## clean Ge(100)-p(2×2) with buckled dimers, C atom (bonded to 2 H and 2 C) of intact adsorbed EtCOOH, surface coverage 0.78 nm⁻²
PBEsol ΔSCF on r2SCAN+rVV10 geometries results
remark: less sure, as electrons probably drifted into a level that the hole pulls down
E_B(C 1s) (adsorbate-free surface E_vac = 0, calibrated to one experimental line): 290.84 eV

## (-111)-oriented monoclinic ZrO2 after surface hydroxylation (4.5 × 10¹⁴ OH/cm² in bridging sites), C atom (bonded to 2 H and 2 C; one of 2 alike) of intact adsorbed butanal, surface coverage 0.75 nm⁻²
r2SCAN ΔSCF on r2SCAN+rVV10 geometries results
remark: its lab check passed, but had no case like this; a bond of the surface opens
E_B(C 1s) (adsorbate-free surface E_vac = 0, calibrated to one experimental line): 289.68 eV

## clean 4H-SiC (11-20), surface C atom (bonded to 3 Si, and to Hf of the adsorbate; level with the adsorbate-free surface's top heavy atom) beside intact adsorbed HfCl4, surface coverage 0.93 nm⁻²
PBEsol ΔSCF on r2SCAN+rVV10 geometries results
remark: its lab check passed, but had no case like this
E_B(C 1s) (adsorbate-free surface E_vac = 0, calibrated to one experimental line): 288.43 eV
C 1s BE shift from the substrate signal: 0.33 eV

## Ru(0001), with a quarter layer of O in hcp hollows (2×2), C atom (bonded to 3 H and C, and to Ru of the surface) of intact adsorbed Mo(NtBu)2(NMe2)2, coverage 0.57 per nm²
r2SCAN ΔSCF on r2SCAN+rVV10 geometries results
remark: its lab check passed, but had no case like this
BE(C 1s) relative to the Fermi edge with single-line experimental calibration: 284.26 eV

## bare a-HfO2, C atom (bonded to 2 H, O and C) of intact adsorbed EtOH, surface coverage 0.84 nm⁻²
HSE06 ΔSCF on r2SCAN+rVV10 geometries results
remark: its lab check passed, but had no case like this; one small patch, and a learned potential made the glass; at best metastable, as a reacted form is lower
E_B(C 1s) (adsorbate-free surface E_vac = 0, calibrated to one experimental line): 292.01 eV

## bare Cu(111), C atom (bonded to H, O and 2 C; C-O 1.42 Å, C-C 1.52 Å) of intact adsorbed Ti(OiPr)4, coverage 0.67 per nm²
r2SCAN ΔSCF on r2SCAN+rVV10 geometries results
remark: its lab check passed, but had no case like this; the hole is probably overscreened in this small cell; a charge-transfer final state, so the main line may lie higher
BE(C 1s) relative to the Fermi edge with single-line experimental calibration: 287.95 eV

## clean α-Al2O3(1-102), C atom (bonded to 2 H, C and S) of intact adsorbed EtSH, surface coverage 0.82 nm⁻²
HSE06 ΔSCF on r2SCAN+rVV10 geometries results
remark: its lab check passed, but had no case like this; at best metastable, as a reacted form is lower
E_B(C 1s) (adsorbate-free surface E_vac = 0, calibrated to one experimental line): 291.40 eV

## bare Si0.5Ge0.5(100) in the p(2×2) buckled-dimer reconstruction, C atom (in C6H18N3Sn; bonded to 3 H and N; one of 6 alike) of reacted Sn(NMe2)4 (split into C6H18N3Sn (on Ge and Si) and C2H6N (on Si)), surface coverage 0.82 nm⁻²
PBEsol ΔSCF on r2SCAN+rVV10 geometries results
remark: its lab check passed, but had no case like this; one random arrangement of the alloy; other products may be lower
E_B(C 1s) (adsorbate-free surface E_vac = 0, calibrated to one experimental line): 290.31 eV

## hydroxyl-covered hexagonal La2O3(0001) bearing 10.0 OH groups per square nanometer, C atom (in C2H6AlO; bonded to 3 H and C) of the adsorbed product of the step O-AlEt2* + H2O → O-AlEt(OH)* + C2H6 (earlier: AlEt3 monomer binds at O-H and loses Et as C2H6), surface coverage 0.83 nm⁻²
r2SCAN ΔSCF on r2SCAN+rVV10 geometries results
remark: its lab check passed, but had no case like this; one of several forms of this termination; the surface is metastable, as it has a lower form; the product may have lower forms; a little less sure, as it converged slowly
E_B(C 1s) (adsorbate-free surface E_vac = 0, calibrated to one experimental line): 289.05 eV

## MgO(100) (clean surface), C atom (in CH3; bonded to 3 H, and to Mg of the surface) of the adsorbed product of the step AlMe3 → AlMe2* + Me*, surface coverage 0.71 nm⁻²
PBEsol ΔSCF on r2SCAN+rVV10 geometries results
remark: its lab check passed, but had no case like this; the product may have lower forms
E_B(C 1s) (adsorbate-free surface E_vac = 0, calibrated to one experimental line): 286.06 eV

## NH2/H-terminated Si(100)-(2×1) (one of each per dimer, all NH2 on the same side of the dimer row), C atom (bonded to 3 H and Al; one of 2 alike) of intact adsorbed AlMe2(OiPr), surface coverage 0.85 nm⁻²
r2SCAN ΔSCF on r2SCAN+rVV10 geometries results
remark: its lab check passed, but had no case like this
E_B(C 1s) (adsorbate-free surface E_vac = 0, calibrated to one experimental line): 287.35 eV

## β-Si3N4(0001) with 6.0 NH2 and 6.0 NH per nm², C atom (in C4H13N2Si; bonded to 3 H and C; one of 3 alike) of the adsorbed product of the step N-SiH2(NHtBu)* + NH2 → N-SiH(NH2)(NHtBu)* + H (earlier: SiH2(NHtBu)2 binds at N-H and loses NHtBu as tBuNH2), coverage 0.67 per nm²
PBEsol ΔSCF on r2SCAN+rVV10 geometries results
remark: its lab check passed, but had no case like this; the product may have lower forms
E_B(C 1s) (adsorbate-free surface E_vac = 0, calibrated to one experimental line): 289.10 eV